Computed values

| Compound | Symmetry | Case | Theory | Remark | Result |
|---|---|---|---|---|---|
| non-crystalline Ta2O5 with 4.7 OH groups per square nanometre and Ru(CO)3(tmm·H) grafted onto O by reaction of Ru(tmm)(CO)3 with a surface O-H group | - | reaction Ru(CO)3(tmm·H)* + H2 → Ru(CO)2(tmm·H)(H2)* + CO, lateral cell area: 1.27 nm² | optB88-vdW//r²SCAN+rVV10 | not checked against measurements; a lower path may exist; one patch of a glass that a learned potential made; the slab has a lower form | barrier height measured from the adsorbed state 1.26 eV; transition-state energy relative to the separated reactants 0.97 eV |
| β-Si3N4(0001) with 6.0 NH2 and 6.0 NH per nm² | - | Cl atom (in Cl3Zr; bonded to Zr; accepting an H bond from N; one of 2 alike) of the adsorbed product of the step N-H* + ZrCl4 → N-ZrCl3* + HCl, coverage 0.67 per nm² | HSE06 ΔSCF on r²SCAN+rVV10 geometries | not checked against measurements; the product may have lower forms | Cl 2p3/2 core-level shift with respect to Zr-bound Cl in gaseous ZrCl4 -4.49 eV |
| AlO(ads) on Mo(110) | - | - | rev-vdW-DF2 | - | total net Bader charge summed over the adsorbate atoms -0.52 e; ΔΦ upon adsorption (1 adsorbate per 1.12 nm²) -0.20 eV; highest-frequency harmonic mode of the adsorbate 458 cm-1 |
| cyclo[CH2CH2CH2CH2CH2CH] surface species on tungsten (110) | - | - | rev-vdW-DF2 | this method missed its lab check | formation energy relative to CH4(g) and H2(g) 3.50 eV |
| aqueous Si-N scission with the HF/H3O⁺ pair as the etchant (Si(NH2)3-N(CH3)2 cluster for SiCN) | - | associative mechanism, not the lowest pathway located, 3 additional explicit waters, preformed etchant complex at 1 mol/L | PBE0-D3(BJ)/SMD//B3LYP-D4 | this method missed its lab check; ωB97M-V's Si-N barriers are far below those from measured etch rates | maximum Gibbs energy rise from the reactants or any minimum to a later transition state at 25 °C 49.1 kJ/mol |
| MoSi2 | I4/mmm | free-standing 1.81 nm thick (110) film, 8 atomic layers, with 5.6 F atoms/nm² adsorbed in an ordered layer on the top face, 300 K, current along [1-1-1], by projection on atomic spheres | r2SCAN | - | relative contribution of atomic layer 6 from the top (molybdenum and silicon) to the ballistic conductance 4.9 %; relative contribution of atomic layer 7 from the top (molybdenum and silicon) to the ballistic conductance 6.1 %; relative contribution of atomic layer 8 from the top (molybdenum and silicon) to the ballistic conductance 30.9 % |
| Sr-Au compound SrAu5 | P6/mmm | - | r²SCAN + Boltzmann transport | this method missed its lab check | phonon-limited electrical resistivity along a at 673 K 52.0 μΩ-cm; c-axis phonon-limited resistivity at 673 K 18.9 μΩ-cm; orientationally averaged phonon-limited resistivity at 673 K 32.8 μΩ-cm |
| gaseous SiCpMe2⁻ | - | singlet, anion of: (cyclopentadienyl)dimethylsilicon | ωB97X-D3(BJ) | - | minimum center–ligand bond length r(Si–C) 1.929 Å; largest Si–C separation between centre and ligand 3.730 Å; C–Si–C interatomic angle 98 °; lowest value of ∠C–Si–Cp 78 °; largest C–Si–cyclopentadienyl angle 102 ° |
| am-In2O3 | - | In atom (bonded to 5 O; 2.92 Å from the defect) at an O vacancy holding one H (charge -1; as H on metal; the missing O was bonded to 3 In; nearest metals In at 1.8 Å, In at 1.9 Å, In at 2.2 Å, In at 3.5 Å and In at 3.5 Å) | HSE06 on r²SCAN geometries | such values missed their lab check, which had only other elements; a learned potential made the glass; it may ionize in a larger cell; metals trap two of the electrons, and in HSE06 such forms are almost never as stable as charge +1 | C_Q(¹¹⁵In) -257 MHz |
| the aqueous conversion of [Hf(H3SiO4)(OH)3(H2O)2] (distorted octahedral, singlet, ligand bound by 1 O, protonated at O ×3) to [Hf(H3SiO4)(OH)3(H2O)3] (pentagonal bipyramidal, singlet, ligand bound by 1 O, protonated at O ×3) | - | balanced by liquid water; ligand, in any protonation state: silicate | LC-ωPBE-D3(BJ)/SMD//B3LYP-D4 with no outer waters | not checked against measurements | change in standard Gibbs free energy at 25 °C 36.8 kJ/mol |
| beta-gallium sesquioxide | C2/m | Ba_Ga, 4i Wyckoff site, 4 O neighbours, mean distance 1.85 Å | DD-RSH-CAM | - | d_min(Ba–O), q = +2 2.44 Å; magnitude of the Ba displacement from its lattice site for defect charge +2 1.02 Å; d_min(Ba–O), q = -1 2.30 Å; magnitude of the Ba displacement from its lattice site for defect charge -1 0.08 Å |
| gas-phase reaction GaCl2(O2CH) → GaHCl2 + CO2 | - | - | PBE0-D3(BJ) | not checked against measurements | ΔrH(298 K) 73.3 kJ/mol; ΔrS(298 K, 1 bar) 153 J/(mol K) |
| H interstitial in amorphous In-Ga-Zn-O (In:Ga:Zn = 10:1:1) | - | charge +1 (hydroxyl), O–Zn bond length 2.08 Å, O–In 2.18 and 2.35 Å, H to next O 1.95 Å | r2SCAN | a learned potential made the glass; this method's wavenumbers just missed their lab check | ω(O-H), harmonic stretch 3382 cm-1; d(O–H) 0.985 Å; net Bader charge of H 0.61 e |
| Cu(111) + 4.6 Cl/nm² (adsorbed on the bare surface) | - | reaction HCl(g) → Cl(surface) + 1/2 H2(g), lateral cell area of 0.66 nm² | rev-vdW-DF2//r²SCAN+rVV10 | r2SCAN+rVV10 missed its lab check | ΔE_r averaged over coverage from 0 to this value -1.09 eV |
| P at the coincidence interface of Cu(111) with Si-terminated 3C-SiC(111) | - | one solute atom per 0.72 nm², matched at 13:9 surface cells, rotated by 13.9°, SiC strained by -1.4% and -1.4% | RPBE | the same calculation in r2SCAN missed its lab check; an idealized interface, with no sites tried inside the SiC; the conductor would break within itself first; includes a transfer of charge that parted faces wouldn't have | Rice-Wang embrittlement energy per solute atom, signed negative for embrittlers and positive for cohesion enhancers, solute ending up on the SiC fracture surface -1.58 eV |
| gas-phase dissociative ionization e⁻ + BMe3(NMe3) → BMe3⁺ + NMe3 + 2 e⁻ | - | - | PBE0-D3(BJ)//ωB97X-D3(BJ) | not checked against measurements | 0 K thermochemical threshold energy 10.22 eV |